crystal; space group; theory; result
MnFe2; C2/m; r2SCAN meta-GGA; "plasma frequency 2.52 eV; rms Fermi velocity 2.14 ×10⁵ m/s; resistivity times mean free path 19.1 ×10⁻¹⁶ Ω m²; lowest plasma frequency 1.60 eV; highest plasma frequency 3.03 eV; resistivity times mean free path along best axis 13.4 ×10⁻¹⁶ Ω m²"
La2PdAl; R3m; r2SCAN meta-GGA; "plasma frequency 3.73 eV; rms Fermi velocity 3.82 ×10⁵ m/s; resistivity times mean free path 14.1 ×10⁻¹⁶ Ω m²; lowest plasma frequency 3.36 eV; highest plasma frequency 4.38 eV; resistivity times mean free path along best axis 10.9 ×10⁻¹⁶ Ω m²"
Zr3Cr2Mn7; R-3m; r2SCAN meta-GGA; "plasma frequency 2.53 eV; rms Fermi velocity 2.31 ×10⁵ m/s; resistivity times mean free path 19.2 ×10⁻¹⁶ Ω m²; lowest plasma frequency 2.43 eV; highest plasma frequency 2.58 eV; resistivity times mean free path along best axis 17.9 ×10⁻¹⁶ Ω m²"
Zr3NbMn8; Cm; r2SCAN meta-GGA; "plasma frequency 1.89 eV; rms Fermi velocity 1.70 ×10⁵ m/s; resistivity times mean free path 25.5 ×10⁻¹⁶ Ω m²; lowest plasma frequency 1.80 eV; highest plasma frequency 2.03 eV; resistivity times mean free path along best axis 22.3 ×10⁻¹⁶ Ω m²"
In3SnSe4; I4/mmm; r2SCAN+rVV10; "plasma frequency 4.78 eV; rms Fermi velocity 7.24 ×10⁵ m/s; resistivity times mean free path 17.0 ×10⁻¹⁶ Ω m²; lowest plasma frequency 4.54 eV; highest plasma frequency 4.89 eV; resistivity times mean free path along best axis 16.2 ×10⁻¹⁶ Ω m²"
Zr5CN4; R-3m; r2SCAN meta-GGA; "plasma frequency 6.93 eV; rms Fermi velocity 8.71 ×10⁵ m/s; resistivity times mean free path 9.36 ×10⁻¹⁶ Ω m²; lowest plasma frequency 6.48 eV; highest plasma frequency 7.14 eV; resistivity times mean free path along best axis 8.84 ×10⁻¹⁶ Ω m²"
Pt3Ga7; Im-3m; r2SCAN meta-GGA; "plasma frequency 4.92 eV; rms Fermi velocity 8.51 ×10⁵ m/s; resistivity times mean free path 17.8 ×10⁻¹⁶ Ω m²"
Ag3SeF2; Immm; r2SCAN meta-GGA; "plasma frequency 3.20 eV; rms Fermi velocity 5.26 ×10⁵ m/s; resistivity times mean free path 26.9 ×10⁻¹⁶ Ω m²; lowest plasma frequency 0.84 eV; highest plasma frequency 5.38 eV; resistivity times mean free path along best axis 9.81 ×10⁻¹⁶ Ω m²"
Sc4RhAgGa2; R-3m; r2SCAN meta-GGA; "plasma frequency 4.02 eV; rms Fermi velocity 4.58 ×10⁵ m/s; resistivity times mean free path 14.8 ×10⁻¹⁶ Ω m²; lowest plasma frequency 3.73 eV; highest plasma frequency 4.16 eV; resistivity times mean free path along best axis 13.8 ×10⁻¹⁶ Ω m²"
Zr2TaRu5B2; P4/mbm; r2SCAN meta-GGA; "plasma frequency 2.81 eV; rms Fermi velocity 3.98 ×10⁵ m/s; resistivity times mean free path 26.6 ×10⁻¹⁶ Ω m²; lowest plasma frequency 2.72 eV; highest plasma frequency 2.86 eV; resistivity times mean free path along best axis 24.8 ×10⁻¹⁶ Ω m²"
V6PdAl; Pm-3; r2SCAN meta-GGA; "plasma frequency 2.34 eV; rms Fermi velocity 1.72 ×10⁵ m/s; resistivity times mean free path 17.3 ×10⁻¹⁶ Ω m²"
YHf3Ru4; R-3m; r2SCAN meta-GGA; "plasma frequency 5.09 eV; rms Fermi velocity 8.64 ×10⁵ m/s; resistivity times mean free path 16.8 ×10⁻¹⁶ Ω m²; lowest plasma frequency 5.07 eV; highest plasma frequency 5.12 eV; resistivity times mean free path along best axis 16.7 ×10⁻¹⁶ Ω m²"
Ti6FeCo5; Cmmm; r2SCAN meta-GGA; "plasma frequency 4.00 eV; rms Fermi velocity 3.78 ×10⁵ m/s; resistivity times mean free path 12.6 ×10⁻¹⁶ Ω m²; lowest plasma frequency 3.99 eV; highest plasma frequency 4.01 eV; resistivity times mean free path along best axis 12.5 ×10⁻¹⁶ Ω m²"
Sm4Pd4Si3; C2/c; r2SCAN meta-GGA; "plasma frequency 1.96 eV; rms Fermi velocity 2.43 ×10⁵ m/s; resistivity times mean free path 34.2 ×10⁻¹⁶ Ω m²; lowest plasma frequency 1.68 eV; highest plasma frequency 2.31 eV; resistivity times mean free path along best axis 27.0 ×10⁻¹⁶ Ω m²"
Ba8SrAu5; C2/m; r2SCAN meta-GGA; "plasma frequency 1.85 eV; rms Fermi velocity 3.02 ×10⁵ m/s; resistivity times mean free path 46.1 ×10⁻¹⁶ Ω m²; lowest plasma frequency 1.76 eV; highest plasma frequency 1.95 eV; resistivity times mean free path along best axis 41.8 ×10⁻¹⁶ Ω m²"
La2Co3Si; R-3m; r2SCAN meta-GGA; "plasma frequency 3.94 eV; rms Fermi velocity 4.25 ×10⁵ m/s; resistivity times mean free path 14.2 ×10⁻¹⁶ Ω m²; lowest plasma frequency 3.56 eV; highest plasma frequency 4.60 eV; resistivity times mean free path along best axis 11.3 ×10⁻¹⁶ Ω m²"
La3Ni3Bi4; I-43d; r2SCAN meta-GGA; "plasma frequency 1.37 eV; rms Fermi velocity 1.43 ×10⁵ m/s; resistivity times mean free path 44.2 ×10⁻¹⁶ Ω m²"
Ni4B3; C2/c; r2SCAN meta-GGA; "plasma frequency 2.97 eV; rms Fermi velocity 2.68 ×10⁵ m/s; resistivity times mean free path 16.5 ×10⁻¹⁶ Ω m²; lowest plasma frequency 2.70 eV; highest plasma frequency 3.26 eV; resistivity times mean free path along best axis 14.8 ×10⁻¹⁶ Ω m²"
PdInGe; F-43m; r2SCAN meta-GGA; "plasma frequency 6.97 eV; rms Fermi velocity 10.7 ×10⁵ m/s; resistivity times mean free path 11.4 ×10⁻¹⁶ Ω m²"
DyAuAl; Pnma; r2SCAN meta-GGA; "plasma frequency 3.52 eV; rms Fermi velocity 4.36 ×10⁵ m/s; resistivity times mean free path 18.7 ×10⁻¹⁶ Ω m²; lowest plasma frequency 2.67 eV; highest plasma frequency 4.56 eV; resistivity times mean free path along best axis 10.9 ×10⁻¹⁶ Ω m²"
Rh3Ir2Pt4; C2/m; r2SCAN meta-GGA; "plasma frequency 6.25 eV; rms Fermi velocity 3.87 ×10⁵ m/s; resistivity times mean free path 5.31 ×10⁻¹⁶ Ω m²; lowest plasma frequency 5.66 eV; highest plasma frequency 6.67 eV; resistivity times mean free path along best axis 4.80 ×10⁻¹⁶ Ω m²"
Co2IrSi; F-43m; r2SCAN meta-GGA; "plasma frequency 5.23 eV; rms Fermi velocity 4.46 ×10⁵ m/s; resistivity times mean free path 12.5 ×10⁻¹⁶ Ω m²; spin polarisation of current 94 %"
Zn2SnSb3; Cc; r2SCAN+rVV10; "plasma frequency 3.50 eV; rms Fermi velocity 6.35 ×10⁵ m/s; resistivity times mean free path 27.4 ×10⁻¹⁶ Ω m²; lowest plasma frequency 3.30 eV; highest plasma frequency 3.75 eV; resistivity times mean free path along best axis 23.6 ×10⁻¹⁶ Ω m²"
ZrNbO4; P21/c; r2SCAN meta-GGA; "plasma frequency 0.73 eV; rms Fermi velocity 1.12 ×10⁵ m/s; resistivity times mean free path 128 ×10⁻¹⁶ Ω m²; lowest plasma frequency 0.12 eV; highest plasma frequency 1.03 eV; resistivity times mean free path along best axis 72.0 ×10⁻¹⁶ Ω m²"